Calculations on randomly distributed Co_Ru substitutional defects in Ru (P6$_{3}$/mmc) (12.0 per 100 lattice sites, begun with parallel moments, atoms at rest, averaged over directions) with PBEsol + Kubo-Greenwood (remark: functionals differ widely on it) yield a residual resistivity of one spin channel alone (spin parallel to the starting moments) of 25 μΩ cm and a residual resistivity of one spin channel alone (spin antiparallel to the starting moments) of 18 μΩ cm.